Computed values

crystal; symmetry; system; functional; remark; result
hexagonal CdS; P6_3mc; bromine on a sulfur site at an I2-type (0001) stacking fault, net charge +1 e; r2SCAN; not checked against measurements; "dopant segregation energy at the site closest to the fault plane, taken from the side of the polar fault with the lower dopant energy, negative values meaning segregation is favored 0.022 eV; dopant segregation energy at the most favorable site near the fault, taken from the side of the polar fault with the lower dopant energy, negative values meaning segregation is favored 0.002 eV"
the gas-phase silylation CoCl2 + SiH4 → Co(SiH3)Cl + HCl; -; -; r2SCAN-D4//ωB97X-D3(BJ); not checked against measurements; molar reaction enthalpy ΔrH at T = 298 K 148.6 kJ/mol
isolated slab of 6 cation layers cleaved from bulk brookite TiO2 parallel to (001); -; Miller indices refer to a 9.2 × 5.4 × 5.1 Å cell, 1 O per 50 Å² cell on each surface replaced by 2 F each; r2SCAN+rVV10; not checked against measurements; "CN_eff (cation layer 1 from the surface, two-face average) 4.5; CN_eff (cation layer 2 from the surface, two-face average) 5.6; CN_eff (cation layer 3 from the surface, two-face average) 5.7"
the hcp Ru(0001) / 12.3 Si atoms per nm² / hcp Ru(0001) junction; -; listed from the bottom up, close-packed rows parallel; LAK + Landauer transport; "the same calculation in r2SCAN missed its lab check on sharp joins of pure metals; an idealized interface; a lower structure may exist"; "Sharvin-corrected specific resistance 1.28 fΩ m²; mean electron reflectivity 68.7 %; areal Landauer conductance 0.5346 ×10¹⁵ S/m²"
mono-F-terminated Si(111), one F per top-layer Si; -; etch step (*Si)3Si• + CF3I(g) → (*Si)3SiI + CF3(g) (the dangling bond taking I from CF3I), cell area 1.15 nm²; RPBE//r2SCAN+rVV10; not checked against measurements; "pre-reaction adsorption energy, negative for a bound state 0.13 eV; ΔE_rxn (separated reactants → separated products) -0.32 eV; reaction energy before product desorption, relative to the separated reactants -0.18 eV; desorption energy of the product molecule -0.14 eV"
B1 MgO with 2 substitutional Be on the Mg sublattice per 16-formula-unit supercell; -; lowest arrangement found, stress-free, space group Cc, pseudocubic axes a ≤ b ≤ c; PBEsol; "not checked against measurements; includes local shifts around the defects"; "average polar shift of Mg in the a direction 0.034 angstrom; average polar displacement of Mg along b 0.000 angstrom; mean Mg polar displacement ⟨uc⟩ 0.040 angstrom; ionic polarization calculated from formal charges 19.5 μC/cm2"
rutile TiO2 with 3 Ge for Ti in 8 formula units; -; one quasi-random cell, stress-free; HSE06 on r2SCAN+rVV10 geometries; not checked against measurements; energy above the phase-separated mixture of 0.625 rutile TiO2 and 0.375 rutile GeO2 64.9 meV per formula unit
Ia-3 In2O3 containing 1.9×10²¹ Cl atoms/cm³ in place of 4.17% of the O atoms; -; periodic dopants in charge state q = 0, undoped lattice parameters from r2SCAN, w/o SOC; HSE06 on r2SCAN geometries; this method missed its lab check; "Burstein–Moss shift of the undoped host at the same electron concentration in the rigid-band approximation 1.735 eV; rigid-band electron optical effective mass of the undoped host at equal carrier density 0.440 m_0; unscreened plasmon energy of the undoped host at matched electron density in the rigid-band approximation (RBA) 2.45 eV"